Calculated properties

Mo(PF3)5 adsorbed on Si-terminated tetragonal MoSi2(112) by rev-vdW-DF2 => shortest bond from adsorbate Mo to surface Si 2.70 Å, longest Mo-P bond length within the adsorbate 2.36 Å, longest F-P bond length within the adsorbate 1.60 Å